Simulation summary

* VScLa2O6 [P21/c]: r²SCAN+U dE_g/dP -9.7 meV/GPa, calculated volumetric deformation potential of the energy gap 1.66 eV, calculated dE_g^dir/d ln V 1.15 eV, slope of ln(magnetic moment) vs. ln(volume) 0.27, B 170 GPa
* TaY2LaO7 [Cmcm]: r²SCAN dE_g/dP 5.9 meV/GPa, calculated volumetric deformation potential of the energy gap -0.98 eV, calculated dE_g^dir/d ln V -1.50 eV, B 166 GPa
* Ge2Ta2O7 [Cmc21]: r²SCAN dE_g/dP -35.3 meV/GPa, calculated volumetric deformation potential of the energy gap 3.11 eV, calculated dE_g^dir/d ln V 0.95 eV, B 87.9 GPa
* pyrochlore Lu2Ge2O7 [Fd-3m]: r²SCAN dE_g/dP 54.9 meV/GPa, calculated volumetric deformation potential of the energy gap -12.4 eV, calculated dE_g^dir/d ln V -13.0 eV, B 226 GPa
* SrBaGeO4 [P21/m]: r²SCAN dE_g/dP 98.3 meV/GPa, calculated volumetric deformation potential of the energy gap -5.26 eV, calculated dE_g^dir/d ln V -5.26 eV, B 53.5 GPa
* Mo4ZrNa4O16 [I41/a]: r²SCAN dE_g/dP 13.7 meV/GPa, calculated volumetric deformation potential of the energy gap -0.74 eV, calculated dE_g^dir/d ln V -0.74 eV, B 54.2 GPa
* BaLaCuSeS2 [Cmcm]: r²SCAN+rVV10 dE_g/dP 0.5 meV/GPa, calculated volumetric deformation potential of the energy gap -0.02 eV, calculated dE_g^dir/d ln V -0.62 eV, B 46.7 GPa
* dicalcium pyrophosphate [C2/m]: r²SCAN dE_g/dP 46.1 meV/GPa, calculated volumetric deformation potential of the energy gap -4.54 eV, calculated dE_g^dir/d ln V -4.72 eV, B 98.4 GPa
* MgBiF6 [R-3]: r²SCAN dE_g/dP 14.3 meV/GPa, calculated volumetric deformation potential of the energy gap -0.26 eV, calculated dE_g^dir/d ln V -0.96 eV, slope of ln(magnetic moment) vs. ln(volume) -0.01, B 18.4 GPa
* Ga4MnMgSe8 [C2]: r²SCAN+rVV10 dE_g/dP 74.4 meV/GPa, calculated volumetric deformation potential of the energy gap -3.05 eV, calculated dE_g^dir/d ln V -3.06 eV, slope of ln(magnetic moment) vs. ln(volume) 0.05, B 40.9 GPa
* Cs2AgVS4 [Fddd]: r²SCAN+rVV10 dE_g/dP 21.9 meV/GPa, calculated volumetric deformation potential of the energy gap -0.42 eV, calculated dE_g^dir/d ln V -0.17 eV, B 19.2 GPa
* MnSbS2Br [C2/m]: r²SCAN+rVV10 dE_g/dP 4.9 meV/GPa, calculated volumetric deformation potential of the energy gap -0.20 eV, calculated dE_g^dir/d ln V -1.09 eV, slope of ln(magnetic moment) vs. ln(volume) 0.12, B 40.6 GPa
* YKO2 [R-3m]: r²SCAN dE_g/dP 2.4 meV/GPa, calculated volumetric deformation potential of the energy gap -0.21 eV, B 87.2 GPa
* In2VF6 [P21/c]: r²SCAN+U dE_g/dP -63.6 meV/GPa, calculated volumetric deformation potential of the energy gap 1.12 eV, calculated dE_g^dir/d ln V 0.96 eV, slope of ln(magnetic moment) vs. ln(volume) 0.07, B 17.7 GPa
* cesium hexabromotungstate(IV) [Fm-3m]: r²SCAN+U+rVV10 dE_g/dP -73.5 meV/GPa, calculated volumetric deformation potential of the energy gap 1.15 eV, calculated dE_g^dir/d ln V 0.68 eV, slope of ln(magnetic moment) vs. ln(volume) 0.05, B 15.6 GPa
* C12H24Br2FeN24O6 [P-1]: r²SCAN+rVV10 dE_g/dP -80.8 meV/GPa, calculated volumetric deformation potential of the energy gap 1.55 eV, calculated dE_g^dir/d ln V 1.55 eV, B 19.1 GPa